Task: estimate the r2SCAN+rVV10 result for the band of the O-H stretch of weakly hydrogen-bonded OH bonded to Si (the lower in wavenumber of 2 such; one mode per cell) at the reacting site before the step O-HfI3* + H2S → O-HfI2(SH)* + HI (earlier: HfI4 binds at O-H and loses I as HI) on α-cristobalite SiO2(101) with 4.9 single silanols per nm² (1.6 nm² cell) (remark: such values missed their lab check in r2SCAN+rVV10).
Answer: harm. freq. 3617 1/cm and ω_harm (D in place of H) 2635 1/cm